First-principles data

## tricarbonyl(2,3-dimethylbutadiene)ruthenium adsorbed on amorphous Si3N4 with 4.3 NH2 and 4.3 NH per nm², coverage 0.86 × 10¹⁴ cm⁻², molecular state
r²SCAN+rVV10 results
remark: one small patch, and a learned potential made the glass; the surface is metastable, as it has a lower form
nearest nonbonded approach of adsorbate O to surface H: 2.49 Å

## Si(OEt)4 adsorbed on Si(111), with one H on each top Si atom, coverage 0.87 per nm², intact
r²SCAN+rVV10 results
nearest nonbonded approach of adsorbate O to surface H: 2.65 Å

## MeCHO adsorbed on TiN(111), with a full layer of NH in the places of the next N, coverage 1.08 per nm², intact
r²SCAN+rVV10 results
remark: an idealized termination
nearest nonbonded approach of adsorbate O to surface H: 2.39 Å
maximum change in C–O bond length upon adsorption: 0.005 Å
maximum change in C–H bond length upon adsorption: 0.004 Å
largest change in C–C bond distance upon adsorption: -0.003 Å

## O3 adsorbed on α-cristobalite SiO2(101) with 4.9 Si-CH3 per nm², coverage 0.61 per nm², intact
r²SCAN+rVV10 results
remark: at best metastable, as a reacted form is lower in r2SCAN+rVV10
nearest nonbonded approach of adsorbate O to surface H: 2.54 Å
largest change in O–O bond distance upon adsorption: 0.003 Å